a-Si3N4 with 4.3 NH2/nm² and 4.3 NH/nm², reaction N-H* + PH2(tBu) → N-PH(tBu)* + H2 (PH2(tBu) = (tert-butyl)phosphine), simulation cell cross-section 1.16 nm² | HSE06-D3(BJ)//r2SCAN+rVV10 (remark: not checked against measurements; its edge-sharing tetrahedra may be unusually reactive; one patch of a glass that a learned potential made; the slab has a lower form) | reaction energy (from the separated reactants to the adsorbed products): -0.20 eV | reaction energy (from the separated reactants to the separated products): -0.10 eV | desorption energy of the gaseous product: 0.10 eV
amorphous Ga2O3, Ga atom (neighbours O at 1.81, 1.85, 1.85 and 1.87 Å; nearest metal Ga at 2.90 Å; 4.75 Å from the defect) at an O vacancy holding one H (charge 0; as H on metal; the missing O was bonded to 3 Ga; nearest metals Ga at 1.7 Å, Ga at 1.8 Å, Ga at 2.1 Å, Ga at 3.4 Å and Ga at 3.4 Å) | HSE06 on r2SCAN geometries (remark: not checked against measurements; a learned potential made the glass; this method's Ga and In couplings were 30 to 70% too small in two measured radicals; the isotropic part lacks core polarization; this form is never the stable one in HSE06) | isotropic ⁶⁹Ga hyperfine coupling: 35.3 MHz | principal ⁶⁹Ga hyperfine value (smallest in size): 33.3 MHz | principal ⁶⁹Ga hyperfine value (middle in size): 33.4 MHz | principal ⁶⁹Ga hyperfine value (largest in size): 39.2 MHz
reaction Ta((CH3)3CN)(NH2)* → Ta((CH3)3CN)(NH)* + H* on N-terminated ε-TaN(10-11) | RPBE//rev-vdW-DF2 (remark: this method puts whole depositions too far uphill) | reaction energy (each species adsorbed separately): -0.56 eV
D024 HfPt3 (P63/mmc), r2SCAN structure | r2SCAN | ballistic conductance per area (across the (0001) plane): 0.137 ×10¹⁵ S/m² | ballistic conductance per area (across the (10-10) plane): 0.0871 ×10¹⁵ S/m² | ballistic conductance per area (across the (11-20) plane): 0.0874 ×10¹⁵ S/m² | ballistic conductance per area (across the (10-11) plane): 0.101 ×10¹⁵ S/m²